At the hybrid DFT (HSE06) level, an O vacancy with one H 3.5 Å away (charge 0; as H on metal; the missing O was bonded to 3 In; the metals nearest to the vacant site are In at 2.0 Å, In at 2.3 Å, In at 2.5 Å, In at 2.8 Å and Zn at 3.4 Å) in amorphous In-Ga-Zn oxide (In:Ga:Zn = 5:1:6) (remark: not checked against measurements; a learned potential made the glass; it may ionize in a larger cell) shows an energy with respect to the mean of the two adjacent charge states (positive means this state is never stable) of 1.49 eV.
At the hybrid DFT (HSE06) level, an O vacancy with one H 3.1 Å away (charge 0; as H on metal; the missing O was bonded to 2 Ga and 1 Zn; the metals nearest to the vacant site are In at 1.9 Å, Zn at 2.2 Å, Ga at 2.7 Å, In at 3.0 Å and Ga at 3.1 Å) in amorphous 1:1:2 indium-gallium-zinc oxide (remark: not checked against measurements; a learned potential made the glass; it may ionize in a larger cell) shows an energy with respect to the mean of the two adjacent charge states (positive means this state is never stable) of 0.40 eV.
According to hybrid DFT (HSE06), interstitial H (charge 0; as H on metal; nearest metals Zn at 1.7 Å, Zn at 1.9 Å, In at 2.7 Å, Ga at 3.1 Å and In at 3.3 Å) in amorphous 3:1:2 indium-gallium-zinc oxide (remark: not checked against measurements; a learned potential made the glass; the structure isn't a minimum in HSE06) has an E(q) − ½[E(q−1) + E(q+1)], positive when this form is never stable, hydride only at -1 of 1.88 eV.
According to hybrid DFT (HSE06), an O vacancy with one H 2.0 Å away (charge 0; as H on metal; the missing O was bonded to 2 In and 2 Zn; the metals nearest to the vacant site are In at 2.1 Å, In at 2.2 Å, Zn at 2.2 Å, Zn at 2.4 Å and Zn at 3.4 Å) in amorphous 2:1:1 indium-gallium-zinc oxide (remark: not checked against measurements; a learned potential made the glass; it may ionize in a larger cell) has an energy with respect to the mean of the two adjacent charge states (positive means this state is never stable) of 0.71 eV.
According to hybrid DFT (HSE06), interstitial H (charge 0; as H on metal; nearest metals Zn at 1.8 Å, Ga at 2.6 Å, Ga at 2.7 Å, Ga at 2.9 Å and Zn at 3.1 Å) in amorphous In-Ga-Zn oxide (In:Ga:Zn = 2:3:1) (remark: not checked against measurements; a learned potential made the glass) has an E(q) − ½[E(q−1) + E(q+1)], positive when this form is never stable, hydride only at -1 of 2.00 eV.